DFT results

formula  symmetry  theory  volume [Å³/atom]
GeH₄  I4̄3m, cubic  r2SCAN+D4  14.7